DFT results

Crystal & Symmetry & Case & Theory & Remark & Result \\
\hline
Ge$_2$BiSb$_3$S$_8$ & Cm, monoclinic & - & rev-vdW-DF2 & doubtful: the gap is so narrow that the bands may be inverted & hole mass (harmonic mean over directions) 0.377 m_e \\
Ga3AlP4 & P3m1 & -2% uniaxial strain along [0001] & DFT-PBEsol & - & volume 19.9 Å³/atom \\